Simulation summary

Q: What does PBEsol give for Li6OSI2 (Fm-3m)?
A: The formation energy from the elements is -1.49 eV atom⁻¹.

Q: What does HSE06 give for orthorhombic Hf3Pb (Cmcm, #63)?
A: The formation energy from the elements is -0.03 eV atom⁻¹.

Task: estimate the r2SCAN result for monoclinic Zn4TaPN6 (Cm, #8).
Answer: formation energy from the elements -0.60 eV atom⁻¹

Task: estimate the SCAN result for cubic ScTa2 (Fd-3m, #227).
Answer: formation energy from the elements 0.18 eV atom⁻¹

Task: estimate the PBEsol+D3(BJ) result for orthorhombic Cu2ZnSnSe2S2 (Pmn21, #31) (remark: doubtful: it includes the strain energy of another functional's geometry).
Answer: formation energy from the elements -0.40 eV atom⁻¹

Q: What does WC give for tetragonal BeCdSi2As4 (I-4, #82)?
A: The formation energy from the elements is -0.12 eV atom⁻¹.

Task: estimate the PET-OMat-S (machine-learned potential) result for orthorhombic Ca3VN3 (Cmcm, #63).
Answer: formation energy from the elements -1.11 eV atom⁻¹

Task: estimate the PET-OMat-S (machine-learned potential) result for ZrTiMo2N2 (Pm).
Answer: formation energy from the elements -0.87 eV atom⁻¹

Q: What does rVV10 give for hexagonal Al2B (P63/mmc, #194)?
A: The formation energy from the elements is 0.19 eV atom⁻¹.

Q: What does PET-OMat-S (machine-learned potential) give for CdGa2Se2 (R-3m)?
A: The formation energy from the elements is -0.37 eV atom⁻¹.

Q: What does PET-OMAD-S (machine-learned potential) give for cubic MgPd2Al (Fm-3m, #225)?
A: The formation energy from the elements is -0.82 eV atom⁻¹.

Q: What does PET-OMAD-S+D3(BJ) (machine-learned potential) give for PbZn2Te3 (Imm2)?
A: The formation energy from the elements is -0.16 eV atom⁻¹.

Q: What does r2SCAN give for Sc4CO (P2/m)?
A: The formation energy from the elements is -1.39 eV atom⁻¹.

Q: What does AM05 give for rhombohedral Y2InN (R-3m, #166) (remark: doubtful: it includes the strain energy of another functional's geometry)?
A: The formation energy from the elements is -1.08 eV atom⁻¹.

Q: What does r2SCAN give for tetragonal GaBP2 (P-4m2, #115)?
A: The formation energy from the elements is -0.27 eV atom⁻¹.

Q: What does r2SCAN give for monoclinic Al2Ir (C2/m, #12)?
A: The formation energy from the elements is -0.60 eV atom⁻¹.